According to r2SCAN, Ru_{Hf} in monoclinic HfO2 (spin-polarized, total moment 0 μB at charge state -2 and 1 μB at charge state -3) (remark: a lower electronic state was found; one charge is never the lowest (negative U); the carrier changes its orbital on the way; one vibration describes it poorly; the host also self-traps holes; from an extrapolated curve; such barriers missed their lab check, and real ones can be far lower) has a hole capture barrier Eb (classical, CCD, initial charge state q = -3) of 0.82 eV and a ΔEb for h⁺ capture (Marcus), initial charge state -3 of 0.54 eV.